Crystal	Symmetry	Method	Remark	Top optical phonon [cm-1]
WIrNi2	I4/mmm	PET-OMat-S (machine-learned potential)	without LO-TO splitting	230
Fe4Ir2GaSi	P-4m2	PET-OMat-S (machine-learned potential)	without LO-TO splitting	299
V2CrRuN4	P3m1	SevenNet-0 (machine-learned potential)	without LO-TO splitting	632
BaSrSbCl	R3m	rev-vdW-DF2	without LO-TO splitting	132